r2SCAN gives a (1 1 0)-oriented surface of SrGa₂B₂O₇ in #63 a specific surface energy of 1.00 J m⁻².